LAK on r²SCAN geometries run on amorphous form of InGaZnO4, O atom (bonded to 3 In; 2.67 Å from the defect) at an O vacancy holding one H (charge +1; as H on metal; the missing O was bonded to 1 In, 1 Ga and 2 Zn; nearest metals Ga at 2.0 Å, Zn at 2.2 Å, Zn at 2.4 Å, In at 3.0 Å and Ga at 3.1 Å) (remark: such values missed their lab check; a learned potential made the glass) finished: quadrupole coupling C_Q of ¹⁷O = 4.44 MHz
LAK on r²SCAN geometries run on a-InGaZnO (In:Ga:Zn = 2:1:1), O atom (bonded to 2 In and 2 Zn at 2.04 to 2.15 Å), defect-free, quenched sample 4 (remark: such values missed their lab check; a learned potential made the glass; the sign means little, as η is near 1) finished: quadrupole coupling C_Q of ¹⁷O = 3.51 MHz
HSE06 on r²SCAN geometries run on a-InGaZnO (In:Ga:Zn = 4:2:3), O atom (bonded to 1 In, 1 Ga and 2 Zn at 1.82 to 2.26 Å), defect-free, quenched sample 6 (remark: such values missed their lab check; a learned potential made the glass) finished: quadrupole coupling C_Q of ¹⁷O = 2.01 MHz
r2SCAN meta-GGA run on In-Ga-O in the amorphous phase (In:Ga at. ratio 1:2), O atom (bonded to 1 In and 3 Ga; 2.43 Å from the defect) at an O vacancy holding one H (charge -1; as H on metal; the missing O was bonded to 2 In and 2 Ga; nearest metals Ga at 1.9 Å, Ga at 2.4 Å, In at 2.5 Å, In at 2.6 Å and In at 2.7 Å) (remark: such values missed their lab check; a learned potential made the glass; metals trap two of the electrons, and in HSE06 such forms are almost never as stable as charge +1) finished: quadrupole coupling C_Q of ¹⁷O = 2.77 MHz, field-gradient asymmetry η = 0.74